{"compound": "tetragonal barium titanate", "system": "under uniaxial strain of -1% in the [100] direction", "method": "DFT-r2SCAN", "remark": "doubtful", "reciprocal of the direction-averaged inverse hole effective mass [m_e]": 1.235}